Simulation summary

When a (10-10) surface slab of ScZr8 intermetallic (about 7 Å thick ({11-20} on the underlying hexagonal axes), with Hf for the outermost Zr) is calculated with HSE, the electron work function is 4.26 eV.

We ran r²SCAN+SOC on the lanthanum zirconium nickel boride LaZrNi8B2 [P6/mmm, #191] and found that its average DOS within approximately ±0.4 eV of the Fermi level is 0.576 states/eV per atom.

When Sb4AsTe7 [P-3m1] is calculated with DFT-LDA, the average DOS within approximately ±0.4 eV of the Fermi level is 0.391 states/eV per atom.

When Re substituting for Ni in Ba3NiO4 [R-3c] (1 in 4) is calculated with r²SCAN+rVV10, the cell spin magnetic moment is 7 μ_B and the largest local magnetic moment (spin contribution) is 1.303 μ_B.

We ran BEEF-vdW on VIn4 [Im-3m] and found that its theoretical electronic band gap is 0.00 eV.

When Al6PAs3Sb2 [Pm, #6] is calculated with r²SCANh, the theoretical widest band gap in the vicinity of the Fermi level is 1.593 eV and the theoretical energy gap between occupied and unoccupied states is 1.593 eV.

When a (010)-oriented surface of calcium platinum silicide CaPtSi [Pnma, #62] (8.7 Å film) is calculated with rev-vdW-DF2, the electron work function is 3.59 eV.

We ran GGA-PBEsol on neutral Li in an interstitial position in Cd2SSe [Cm, #8] (32-atom cell, from the pure elements) and found that its defect formation enthalpy ΔH_f is -0.25 eV.